- ordered GeS0.2Se0.4Te0.4 in R3m: HSE06 E_f -0.1 eV/atom
- Mo3SnS7Te in P3m1, -0.5% uniaxial strain along [1-100]: r2SCAN+D3(BJ) (remark: without LO-TO splitting) maximum zone-center phonon frequency (no LO-TO splitting) 449 cm^-1
- MoRbTeO6 in P312, +1% strain applied along the [0001] axis: r²SCAN cell parameter a 5.327 angstrom, unit cell dimension c 6.243 angstrom, theoretical density 4.383 g/cc, mean nearest-neighbour distance 2.064 angstrom, minimum first-shell distance around O 1.948 angstrom, distance from O to its farthest first-shell neighbor 1.976 angstrom
- MnKSe2 in I-4m2: PBEsol (remark: doubtful) unit cell dimension c 13.47 angstrom
- ordered In0.5Al0.25Ga0.25Se in Cm: rSCAN calculated minimum direct band gap 1.355 eV
- In2TlCs3O6 in C2/m: LDA (remark: doubtful) direction-averaged hole mass m_h (harmonic mean) 1.736 m0
- PbAlRe in I4mm: WC compression modulus 137 GPa
- Cr2TiSiC4 in P3m1: SevenNet-0 (machine-learned potential) (remark: doubtful: it relaxed to a cell whose proportions differ from the given one's by over 8%) average volume per atom 11 Å3/atom
- In3Sc2La in P4/mmm: SG4 D(E) averaged from about 0.4 eV below to about 0.4 eV above E_F 0.752 states/eV per atom
- YLu3Zr2P6 in Amm2, -1.5% biaxial strain in the (010) plane: PBEsol D(E) averaged from about 0.4 eV below to about 0.4 eV above E_F 0.261 states/eV per atom, strain-induced change in total energy 8.685 meV/atom, ⟨σ_∥⟩ (tension positive) -4.975 GPa
- Ti8PbGe3 in Imm2: PET-MAD-S 1.6 (machine-learned potential) (remark: without LO-TO splitting) maximum zone-center phonon frequency (no LO-TO splitting) 300 cm^-1
- MoW2GeC4 in P3m1, ε_biax = -0.5% in the (11-20) plane: HSE03 D(E) averaged from about 0.2 eV below to about 0.2 eV above E_F 0.374 states/eV per atom, strain-induced change in total energy 0.631 meV/atom, ⟨σ_∥⟩ (tension positive) -1.735 GPa
- AlWTi2 in P4/mmm: LDA D(E) averaged from about 0.2 eV below to about 0.2 eV above E_F 0.598 states/eV per atom, ⟨v_F⟩ 3.911 10⁵ m/s, arithmetic mean of the Voigt and Reuss shear moduli 78.01 GPa, Young's modulus (Voigt–Reuss–Hill average) 201.7 GPa, elastic constant C11 262.3 GPa, elastic constant C12 128.4 GPa
- YP5 in P21/m, +1.6% [010] uniaxial strain, lateral dimensions fixed: LDA (remark: doubtful: the gap is so narrow that the bands may be crossed or inverted) calculated band gap E_g 0.1 eV
- Bi2BaLi4 in R-3m: PBEsol E_f -0.7 eV/atom
- Al3Co2Sr in P6/mmm: r²SCAN lowest optical-branch frequency at the BZ center (negative for an imaginary mode) 100.3 cm^-1